With r2SCAN, we obtain for a Ga atom (bonded to 4 O; 2.86 Å from the defect) at interstitial H (charge -1; as a hydroxyl; nearest metals Ga at 2.4 Å, In at 2.8 Å, In at 2.8 Å, Ga at 2.9 Å and Zn at 2.9 Å) in low-density amorphous InGaZnO4 (5.53 g/cm³) (remark: such values missed their lab check; a learned potential made the glass; it may ionize in a larger cell; metals trap two of the electrons, and in HSE06 such forms are almost never as stable as charge +1; includes a lasting rearrangement of the glass) a ⁷¹Ga C_Q of -18.6 MHz and an electric field gradient asymmetry parameter of 0.85.